{"formula": "V3Rh2", "sg": "I4/mmm", "xc": "r²SCAN", "net spin moment [μ_B/atom]": 0.0}
{"formula": "HfN₄Sc₄", "sg": "I4/m", "xc": "r²SCAN", "net spin moment [μ_B/atom]": 0.0}
{"formula": "ordered Ag₂Te₀.₅S₂.₅", "sg": "I4/m", "xc": "r²SCAN+rVV10", "net spin moment [μ_B/atom]": 0.0}
{"formula": "CuRuSc₂", "sg": "P4/mmm", "xc": "r²SCAN+rVV10", "net spin moment [μ_B/atom]": 0.0}
{"formula": "Ba₂F₁₀Mg₃", "sg": "C2/m", "xc": "r²SCAN", "net spin moment [μ_B/atom]": 0.0}
{"formula": "Ag₄Al₂Zn₃", "sg": "P1̄", "xc": "r²SCAN", "net spin moment [μ_B/atom]": 0.0}
{"formula": "Pd₄Sb₂Sr", "sg": "P4₂/mnm", "xc": "r²SCAN", "net spin moment [μ_B/atom]": 0.0}
{"formula": "O₄₀S₇SeSn₈", "sg": "C2", "xc": "r²SCANh", "net spin moment [μ_B/atom]": 0.0}
{"formula": "Cu₂MnSnTe₄", "sg": "I4̄2m", "xc": "r²SCAN", "net spin moment [μ_B/atom]": 0.0}
{"formula": "Ba₃S₇Zr₂", "sg": "I4/mmm", "xc": "r²SCAN+rVV10", "net spin moment [μ_B/atom]": 0.0}
{"formula": "Se₅SiTh₅", "sg": "C2/m", "xc": "r²SCAN", "net spin moment [μ_B/atom]": 0.0}
{"formula": "SrIr2Si2", "sg": "I4/mmm", "xc": "r²SCAN", "net spin moment [μ_B/atom]": 0.0}